| Compound | Space group | Case | Theory | Result |
|---|---|---|---|---|
| tetragonal AgHg2GaTe4 | I-42m | - | PET-OMat-S (machine-learned potential) | bulk elastic modulus 35 GPa |
| tetragonal MgSnZn2Te4 | I-4 | using the CdSnZn2Te4 cell parameters | GGA-PBEsol | wavenumber of the lowest-lying optical phonon at the Brillouin zone centre (negative if imaginary) 30.20 cm-1 |
| tetragonal Ti3In2Al | P4/mmm | using the Sc3In2Al cell parameters | GGA-PBEsol | basal-plane ρe-ph at room temperature 36.93 μΩ cm; phonon-limited electrical resistivity ρc at room temperature 121.1 μΩ cm; EPC constant λ 0.441; electron mean free path at room temperature 3.030 nm |
| rhombohedral Sr2RuGa | R3m | - | rev-vdW-DF2 | density of states within about 0.2 eV of the Fermi energy 0.840 states/eV per atom; mean Fermi speed 3.516 10⁵ m/s |